A neutral Pt-on-Hf antisite (4-fold site) in intermetallic Hf5Pt3 [I4/mcm] (Hf-rich environment, 32 atoms per supercell) was studied in r2SCAN, where its E_f equals 1.86 eV.

A Pd substitutional on Nb in δ′-niobium nitride [P63/mmc] (substitution level 1/18) was studied in PET-OMat-S (machine-learned potential), where its energy of substitution equals 3.62 eV.

S substituting for Se (next to 3 Cu and 1 Ge) in orthorhombic Cu2GeSe3 [Imm2] (1 in 15) was studied in SG4, where its electronic density of states near the Fermi level (within about 0.4 eV) equals 0.190 states/eV per atom.

Within LDA, Mn substituting for Ru in half-Heusler VRuSb [F-43m] (1 in 8) (remark: doubtful: it includes the strain energy of another functional's geometry) is found to have an energy of substitution of 0.80 eV.

Within PBEsol, Th2Tl2Au2Se5S [Amm2] is found to have a D_calc of 8.929 g/cc, an average nearest-neighbour interatomic distance of 2.736 angstrom, an a of 10.62 angstrom, a lattice constant b of 4.174 angstrom, a unit cell dimension c of 14.21 angstrom and a mean separation ⟨d⟩ between selenium and its 3 closest neighbors of 2.797 angstrom.

A Zr substitutional on Al in intermetallic WAl12 [Im-3] (substitution level 1/24) was studied in r2SCAN, where its electronic density of states near the Fermi level (within about 0.4 eV) equals 0.358 states/eV per atom.

A Ge substitutional on Sb in Nb2CSb [R-3m] (substitution level 1/13) was studied in HSEsol, where its electronic density of states near the Fermi level (within about 0.4 eV) equals 0.503 states/eV per atom.

Within HSE06, intermetallic LaIrZn(11-20) [P-6m2] (t_film = 6.5 Å) is found to have a calculated bandgap of 0.00 eV.

Ru4IrCo5 [P3m1] was studied in PBEsol, where its formation enthalpy equals 0.09 eV/atom.

Within HSE06, intermetallic ScTiIr [Pnma] (remark: doubtful: it includes the strain energy of another functional's geometry) is found to have a formation enthalpy of -0.91 eV/atom.

Within LDA, a Bi substitutional on Mo (site 1 of 3) in Mo3VS3Te5 [P1] (substitution level 1/6) is found to have an electronic density of states near the Fermi level (within about 0.4 eV) of 0.510 states/eV per atom.

The (001) surface of CrCo4 [I4/m] (6.9 Å film) was studied in PBEsol+DMFT, where its largest persistent d-electron local moment in the paramagnet equals 3.305 μB and its maximum short-time (τ = 0) d-shell moment equals 3.651 μB.

AlIn2B3P3Sb3 [P31m] was studied in PBEsol+D3(BJ), where its volume equals 20.0 Å³/atom.

ZrSn3O8 [Immm] was studied in vdW-DF-C09 (remark: doubtful: it includes the strain energy of another functional's geometry), where its excess enthalpy over a mechanical mixture of P42/mnm SnO2 and P42/mnm ZrO2 equals 20.03 meV per atom.

A (001) slab of magnesium zirconium antimonide MgZrSb [I4/mmm] (t_film = 14.7 Å) was studied in r2SCAN, where its average nearest-neighbour interatomic distance equals 3.007 angstrom, its film thickness t from the outermost nuclear positions equals 11.97 angstrom and its minimum distance between any two atoms equals 2.884 angstrom.

intermetallic Ti3NbMo5 [Imm2] was studied in r2SCAN, where its volume equals 16.1 Å³/atom.

Within PBEsol, a (110)-cut slab of FeSi2 (iron disilicide) (t ≈ 8 Å, outermost Fe atoms replaced with Mn) (remark: doubtful) is found to have a work function φ of 4.43 eV.

intermetallic Nb2CrFe3(10-10) [P63/mmc] (t_film = 12.5 Å) was studied in MACE-MPA-0 (machine-learned potential), where its surface energy γ equals 2.50 J m-2.

Within MS-PBEl, a Si substitutional on S in Cu3AsS4 [P-43m] (substitution level 1/16) (remark: doubtful: it includes the strain energy of another functional's geometry) is found to have an energy of substitution of 1.61 eV.

intermetallic Sr2Ca6Ir(111) [Fm-3m] (t_film = 19.5 Å) was studied in PBEsol, where its calculated bandgap equals 0.00 eV.

Within PBEsol, β-diniobium carbide [P-31m] is found to have an electronic density of states near the Fermi level (within about 0.4 eV) of 0.500 states/eV per atom.

Within HSE06, a neutral Si-on-Ge antisite (site 8 of 8) in Ge2Si [Pmm2] (48-atom cell, Si-rich) (remark: doubtful: it includes the strain energy of another functional's geometry) is found to have an E_f of 0.03 eV.

A Be substitutional on P (site 1 of 4) in β-zinc diphosphide (substitution level 1/32) was studied in r2SCAN, where its a equals 8.920 angstrom, its lattice constant b equals 7.316 angstrom, its unit cell dimension c equals 7.291 angstrom, its average distance from the impurity site to the 4 nearest atoms equals 2.180 angstrom and its change in cell volume per atom equals -1.119 %.

Within HSE06, Ba2Pd2SeS3 [Pm] is found to have a calculated bandgap of 1.30 eV.

A (101)-cut slab of titanium tungsten silicide Ti2WSi2 (roughly 11 angstroms thick, using the ordered phase's crystallographic axes) was studied in r2SCAN, where its work function φ equals 3.97 eV.

the barium strontium silicide Ba3SrSi6 [Amm2] was studied in LDA (remark: doubtful: it includes the strain energy of another functional's geometry), where its formation enthalpy equals -0.53 eV/atom.

Within r2SCAN, intermetallic Ca8Mg3Zn3 [Amm2] is found to have a calculated bandgap of 0.00 eV.

Within HSE06, a Bi substitutional on Ca in fluorite calcium fluoride (substitution level 1/16) is found to have a total magnetic moment per cell of 1 μB and a largest local magnetic moment (spin contribution) of 0.475 μB.

Sc3GeS2 [P-3m1] was studied in r2SCAN, where its a equals 3.761 angstrom and its unit cell dimension c equals 9.260 angstrom.

Within r2SCAN, a neutral Cd-on-Te antisite (site 2 of 4) in Cd2STe [R3m] (48-atom simulation cell) (remark: doubtful: the moment doesn't fit the electron count, so bands are partly filled on this k-mesh) is found to have a total magnetic moment per cell of 1.556 μB and a largest local magnetic moment (spin contribution) of 0.168 μB.

The (100) surface of Na3LiWO5 [P-1] (10.4 Å film) was studied in N12-SX, where its CBM depth below vacuum equals 0.86 eV.

The (110) surface of NbRhAu [I4mm] (11.9 Å film) was studied in MGGAC, where its electronic density of states near the Fermi level (within about 0.2 eV) equals 0.618 states/eV per atom.